InRbCsBr₅ (Pmmm) / B3LYP / theoretical bandgap 3.15 eV
IrRh2In3 (Cmmm) / HSE06 / theoretical bandgap 0.00 eV
Mo₃Ti₂Si₄(100) (P2₁/c), 12.3 Å slab / mBEEF / theoretical bandgap 0.00 eV
SnGe2SiS8 (P2) / HSE06 / theoretical bandgap 3.65 eV
TaMoO4 (Cmmm), (100) surface, 13.9 Å film / HISS / theoretical bandgap 0.00 eV
ZnIr₆Ti₅(001) (Immm), 12.3 Å slab / r2SCAN / theoretical bandgap 0.00 eV
W₂Si(010) (Fddd), 6.3 Å slab / HSE06 / theoretical bandgap 0.00 eV
Al₃Ir(100) (P4₂/mnm), 9.8 Å slab / HSE06 / theoretical bandgap 0.00 eV